Computed values

When a vanadium substitutional on titanium in rutile (TiO₂) (charge 0, spin 1/2, about C2v symmetry, nucleus: V with 6 O at 1.73 to 2.16 Å, part of the defect and with the most spin) is calculated with PBEsol on HSE06 geometries (remark: not checked against measurements; its structure isn't quite that of the measured centre), the vanadium-51 quadrupolar coupling CQ is -5.10 MHz.